Simulation summary

monoclinic VS3 (space group P21/m) by r2SCAN+rVV10 => magnetic moment 0.00 μB/atom
tetragonal Ag8Cd15Al8RhO32 (space group I-4) by r2SCAN (remark: the magnetic order is undecided) => magnetic moment 0.05 μB/atom